Simulation summary

With r2SCAN meta-GGA, we obtain for the point defect Vac$_\text{O}^{0}$ (site 3 of 8) in Ti$_{2}$ZrGeO$_{8}$ [Cm] (36-atom host supercell, chemical potentials taken from the elemental phases) an E$_{f}$ of 5.26 eV. Calculations on Mo3Te4 [R-3] with revTPSS yield a calculated largest gap near E$_{F}$ of 0.768 eV. Experimentally, Mo3Te4 (R-3) has a band gap of 0 eV (hR15, a metal, no gap). Calculations on AgSeO3 [P21/m, No. 11] with r²SCAN+D3(BJ) yield a volume per atom of 13.9 A^3/atom. Calculations on Pb substituting for Ga in ScPd2Ga [Fm-3m] (12.5% Pb) with HSE06 hybrid DFT yield an electronic density of states near the Fermi level (within about 0.4 eV) of 0.378 states/eV per atom. Calculations on the point defect Vac$_\text{Pt}^{0}$ in Pt$_{4}$Ti$_{3}$Si$_{4}$ [C2/m] (33-atom host supercell, chemical potentials taken from the elemental phases) with r2SCAN meta-GGA yield an E$_{f}$ of 2.11 eV. Calculations on Zn$_{2}$Cu$_{4}$Y$_{3}$ [C2/m] with r2SCAN meta-GGA yield a volume per atom of 18.6 A^3/atom. With r2SCAN meta-GGA, we obtain for the (110) surface of CoNbTi$_{2}$ [P4/mmm] (8.5 Å thick film) a specific surface energy of 2.07 J/m². Calculations on a freestanding sheet of ZrSHCl [R3m] (number of layers: 1) with DFT-LDA yield an electron effective mass of 3.24 m0. Calculations on the (100) surface of Mg3Ge2 [P43212] (5.3 Å film) with DFT-LDA (remark: doubtful) yield an electronic density of states near the Fermi level (within about 0.2 eV) of 0.312 states/eV per atom. With DFT-LDA, we obtain for the point defect Si$_\text{Ga}$ in GaY$_{3}$N [R$\bar{3}$m] (1 in every 7 substituted) an electronic density of states near the Fermi level (within about 0.4 eV) of 0.389 states/eV per atom. With r2SCAN meta-GGA, we obtain for the point defect Fe$_\text{Ru}$ in L21 AlRu$_{2}$Nb (1 in every 16 substituted) a unit-cell edge length a of 6.140 angstrom, a mean dopant-site bond length (CN = 8) of 2.631 angstrom and a volumetric strain based on volume per atom of -0.696 %. Calculations on the (11-20) surface of ScCuSe2 [P3m1] (15.5 Å film) with DFT (PBEsol) yield an ionization energy of 4.81 eV. With r2SCAN meta-GGA, we obtain for the (110) surface of CrTi$_{2}$Zr$_{2}$N$_{5}$ [I4/mmm] (6.6 Å thick film) a specific surface energy of 1.32 J/m². With mBEEF, we obtain for Co$_{2}$La$_{5}$Te [Fmmm] an electronic density of states near the Fermi level (within about 0.4 eV) of 0.938 states/eV per atom. With r2SCAN meta-GGA, we obtain for neutral antisite vanadium on the Mo sublattice in MoVTa$_{2}$C$_{2}$ [P3m1] (24-atom simulation cell) an average outward displacement of the defect's nearest neighbors of -0.037 angstrom and a max. displacement of host atoms of 0.037 angstrom. With HSE06+D3(BJ), we obtain for a freestanding sheet of RuCuBr$_{6}$ [C2/m] (N = 2 layers) a maximum site-projected spin moment of 1.433 μ_B.